First-principles data

## Dy2CuAu (Fm-3m)
PET-OMat-S (machine-learned potential) results
incompressibility: 77 GPa

## BaCaLa2Cu (P4/mmm)
PBEsol results
incompressibility: 27 GPa

## MgZrP2 (R-3m)
PBEsol results
incompressibility: 96 GPa

## AgNi4Sn (F-43m)
PBEsol results
incompressibility: 169 GPa

## Ta2CoAl3 (R-3m)
WC results
incompressibility: 186 GPa

## CrMn2Pt (P4/mmm)
PET-OMat-S (machine-learned potential) results
incompressibility: 120 GPa

## VAgGa (P4/nmm)
PET-MAD-S 1.6 (machine-learned potential) results
incompressibility: 113 GPa

## Ta3W3N4 (P4mm)
PBEsol results
incompressibility: 353 GPa

## Y3PtAl3Si2 (P-62m)
SevenNet-0 (machine-learned potential) results
incompressibility: 85 GPa

## SrMnCoP2 (I-4m2)
r²SCAN results
incompressibility: 97 GPa

## SrGeP2 (I-42d)
PBEsol results
incompressibility: 52 GPa

## CsScCdI6 (P312)
HSE06 results
incompressibility: 10 GPa

## YNi3ZnAl (P2/m)
MACE-MPA-0 (machine-learned potential) results
incompressibility: 111 GPa

## Ni2AuSn (I4/mmm)
PBEsol results
incompressibility: 172 GPa

## CoGe4 (Ccce)
MACE-MPA-0 (machine-learned potential) results
remark: doubtful
incompressibility: 99 GPa

## GaB3As3Sb (Cm)
PBEsol results
incompressibility: 100 GPa

## AuCu4Sn (F-43m)
PET-MAD-S 1.6 (machine-learned potential) results
incompressibility: 115 GPa

## Mg2PbS3 (P-3m1)
PBEsol results
incompressibility: 71 GPa

## ScNi2Pb (Fm-3m)
HSE06 results
incompressibility: 127 GPa

## TiIrBi (F-43m)
PBEsol results
incompressibility: 152 GPa

## NaAg4I5 (I4/mmm)
PBEsol results
incompressibility: 38 GPa

## Y5SbP4 (Immm)
SevenNet-l3i5 (machine-learned potential) results
incompressibility: 82 GPa

## MgSb2 (I4122)
HSE12s results
incompressibility: 32 GPa

## ZrMo2NbN4 (P4/mmm)
PBEsol results
incompressibility: 323 GPa

## PtPbS (Pca21)
PET-MAD-S 1.6 (machine-learned potential) results
incompressibility: 103 GPa

## VWRhPd (Pmmm)
MACE-MPA-0 (machine-learned potential) results
incompressibility: 233 GPa

## CsYSTe (R3m)
PBEsol results
incompressibility: 37 GPa

## FeCo3Ni2 (P2/m)
PBEsol results
incompressibility: 229 GPa

## Mo3N2 (R-3c)
PBEsol results
incompressibility: 340 GPa

## CrRh4 (I4/mmm)
PBEsol results
incompressibility: 290 GPa

## Ru2InSn (P4/mmm)
PBEsol results
incompressibility: 191 GPa

## BaAuZn2 (R-3m)
PBEsol results
incompressibility: 52 GPa